DFT results

Compound  Space group  System  Theory  Electronic density of states near the Fermi level (within about 0.2 eV) [states/eV per atom]
MgScZr  -  slab model of the (100) surface, about 8 Å thick, with lithium in place of the outermost magnesium  DFT-PBEsol  1.033
tin arsenide  I4mm, tetragonal  (100) facet, thickness t = 9.9 Å  LDA+SOC  0.589